compound & measured & theory & mass per unit volume [g/cm3] & decomposition energy (negative if stable) [meV/atom] & cohesive energy [eV per atom] \\
\hline
rock-salt barium monotelluride & density 5.13 g/cm³ (298 K), cohesive energy 707 kJ/mol (heats of formation) & r2SCAN & 4.99 & -312 & 4.27 \\